Simulation summary

We ran r2SCAN on a Bi-on-Ni substitution (BiNi) in NiSi2 in Fm-3m, no. 225 and found that its partial charge on bismuth from Bader analysis is 0.07 e, its atomic magnetic moment of bismuth is 0 Bohr magnetons, its defect relaxation volume is 36.0 Å^3 and its shortest Bi-Si interatomic distance is 2.69 Å.
When Bi diffusion by exchange with a vacancy in W2C in P-31m, no. 162 (W-site substitutional–vacancy pair, vacancy also on the W site) is calculated with r2SCAN, the bismuth Bader net charge in the minimum-energy state is 0.23 e, the magnetic moment of Bi in the lowest-energy state is 0 Bohr magnetons, the relaxation volume in the lowest-energy state is 3.3 Å^3, the shortest Bi-C distance in the lowest-energy state is 2.66 Å and the shortest Bi-W distance in the lowest-energy state is 2.72 Å.
We ran r2SCAN on an extra Bi atom in amorphous TaC (relaxed from the largest voids, mean over sites) (remark: a learned potential made the glass) and found that its Bader charge of Bi at its equilibrium site is -0.14 e, its Bader volume of Bi at rest is 23.2 Å^3, its atomic magnetic moment of Bi at a local energy minimum is 0 Bohr magnetons and its nearest-neighbour distance from Bi at its equilibrium position is 2.55 Å.
When an extra Bi atom in amorphous Hf41Si11N48 (relaxed from the largest voids, mean over sites) is calculated with r2SCAN (remark: a learned potential made the glass), the net Bader charge on Bi at the saddle point of the lowest-barrier jump is -0.59 e, the volume of the Bader basin of Bi at the easiest hop's saddle is 30.9 Å^3, the magnetic moment of Bi at the saddle point of the jump with the lowest migration barrier is 0 Bohr magnetons and the nearest-neighbor distance of Bi at the saddle point of the lowest-barrier hop is 2.51 Å.
We ran r2SCAN on a Bi-on-N substitution (BiN) in Ta5N6 in P63/mcm, no. 193 and found that its partial charge on bismuth from Bader analysis is 0.51 e, its atomic magnetic moment of bismuth is 0 Bohr magnetons, its defect relaxation volume is 16.5 Å^3, its shortest Bi-N interatomic distance is 2.41 Å and its shortest Bi-Ta interatomic distance is 2.73 Å.